When Cu_Ga + H near the interface of amorphous Al$_{2}$O$_{3}$ on amorphous InGaZnO$_{4}$ (a-InGaZnO$_{4}$ side of interface 1, d = 1.9 Å) is calculated with HISS (remark: one site in one model; an unsure charge correction; not checked against measurements), the energy released on binding a free H atom, with the defect in charge state -1 both before and after is 3.27 eV and the energy gain on capture of a free H atom (positive if bound), Fermi level at the a-InGaZnO$_{4}$ conduction band minimum is 3.27 eV.